r2SCAN+rVV10 with HSE06 band edges run on Mg2TeS (P3m1), Te vacancy (remark: further charges may be stable) finished: unpaired-electron count n_unp at a net charge of +2 = 0.00, unpaired-electron count n_unp at a net charge of +1 = 1, unpaired-electron count n_unp at a net charge of 0 = 0.00
r2SCAN with HSE06 band edges run on CdCu₂SiSe₃S (Cm), vanadium on the Cu site finished: unpaired-electron count n_unp at a net charge of +2 = 2, unpaired-electron count n_unp at a net charge of +1 = 3, unpaired-electron count n_unp at a net charge of 0 = 4
r2SCAN with HSE06 band edges run on Sn₂MgO₅ (Cmcm), N on the O site, site 8f at 0 0.31 0.06 finished: unpaired-electron count n_unp at a net charge of +1 = 0.00, unpaired-electron count n_unp at a net charge of 0 = 1, unpaired-electron count n_unp at a net charge of -1 = 0.00
r2SCAN with HSE06 band edges run on Mg₂GeO₄ (magnesium orthogermanate) (Imma), native O interstitial finished: unpaired-electron count n_unp at a net charge of +1 = 1, unpaired-electron count n_unp at a net charge of 0 = 0.00, unpaired-electron count n_unp at a net charge of -2 = 0.00
r2SCAN+rVV10 with HSE06 band edges run on Cu2MoS4 (P-42m), interstitial S finished: unpaired-electron count n_unp at a net charge of +1 = 1, unpaired-electron count n_unp at a net charge of 0 = 0.00, unpaired-electron count n_unp at a net charge of -1 = 1
r2SCAN with HSE06 band edges run on monoclinic aluminum niobate (C2/m), Nb antisite on the Al site finished: unpaired-electron count n_unp at a net charge of +2 = 0.00, unpaired-electron count n_unp at a net charge of +1 = 1, unpaired-electron count n_unp at a net charge of -1 = 1, unpaired-electron count n_unp at a net charge of -2 = 0.00
r2SCAN with HSE06 band edges run on Pr₅Si₂O₁₇Se₃F (P1̄), O antisite on the F site finished: unpaired-electron count n_unp at a net charge of +1 = 0.00, unpaired-electron count n_unp at a net charge of 0 = 1, unpaired-electron count n_unp at a net charge of -1 = 0.00
r2SCAN+rVV10 with HSE06 band edges run on RbI3 (Pnma), interstitial H finished: unpaired-electron count n_unp at a net charge of +1 = 0.00, unpaired-electron count n_unp at a net charge of 0 = 1, unpaired-electron count n_unp at a net charge of -1 = 0.00
r2SCAN with HSE06 band edges run on cation-ordered rock-salt lithium orthoniobate, Ti on the Nb site (remark: further charges may be stable) finished: unpaired-electron count n_unp at a net charge of +2 = 1, unpaired-electron count n_unp at a net charge of +1 = 0.00, unpaired-electron count n_unp at a net charge of -1 = 0.00
r2SCAN+rVV10 with HSE06 band edges run on C₃H₄BN₂Cl₃ (P1̄), C vacancy defect, site 2i at 0.3 0.74 0.8 finished: unpaired-electron count n_unp at a net charge of 0 = 0.00, unpaired-electron count n_unp at a net charge of -1 = 1, unpaired-electron count n_unp at a net charge of -2 = 0.00
r2SCAN with HSE06 band edges run on LaSi₂P₆ (Cmc2₁), C on the P site, site 4a at 0 0.16 0.72 finished: unpaired-electron count n_unp at a net charge of 0 = 1, unpaired-electron count n_unp at a net charge of -1 = 0.00
r2SCAN with HSE06 band edges run on CdCu₂SiTe₂S₂ (Fmm2), In on the Cd site finished: unpaired-electron count n_unp at a net charge of +1 = 0.00, unpaired-electron count n_unp at a net charge of 0 = 1, unpaired-electron count n_unp at a net charge of -1 = 0.00
r2SCAN with HSE06 band edges run on Al₃BC₃ (P6₃cm), native C interstitial finished: unpaired-electron count n_unp at a net charge of +2 = 0.00, unpaired-electron count n_unp at a net charge of +1 = 1, unpaired-electron count n_unp at a net charge of -2 = 0.00
r2SCAN+rVV10 with HSE06 band edges run on AlInTe₃ (Cc), native Te interstitial finished: unpaired-electron count n_unp at a net charge of +2 = 0.00, unpaired-electron count n_unp at a net charge of +1 = 1, unpaired-electron count n_unp at a net charge of 0 = 0.00, unpaired-electron count n_unp at a net charge of -2 = 0.00
r2SCAN+rVV10 with HSE06 band edges run on ZnHgMg₂Se₄ (I4̄2m), Mg vacancy defect finished: unpaired-electron count n_unp at a net charge of +2 = 0.00, unpaired-electron count n_unp at a net charge of 0 = 0.00, unpaired-electron count n_unp at a net charge of -1 = 1, unpaired-electron count n_unp at a net charge of -2 = 0.00
r2SCAN+rVV10 with HSE06 band edges run on ZnCdSe₂ (R3m), Se antisite on the Zn site finished: unpaired-electron count n_unp at a net charge of +1 = 1, unpaired-electron count n_unp at a net charge of 0 = 0.00, unpaired-electron count n_unp at a net charge of -1 = 1, unpaired-electron count n_unp at a net charge of -2 = 0.00